HSE gives anatase titania (remark: the highest of several in any direction) an ω_LO(q → 0) of 883 1/cm.
RPBE gives layered LiCoO2 in R-3m (remark: the highest of several in any direction) an ω_LO(q → 0) of 597 1/cm.
r2SCAN+rVV10 predicts that wurtzite CdS in P63mc (remark: the highest of several in any direction) has an ω_LO(q → 0) of 300 1/cm. Measurements on it find a zone-centre LO phonon of 306 cm⁻¹ (wurtzite).
r2SCAN+rVV10 predicts that chalcopyrite ZnGeP2 in I-42d (remark: the highest of several in any direction) has an ω_LO(q → 0) of 406 1/cm.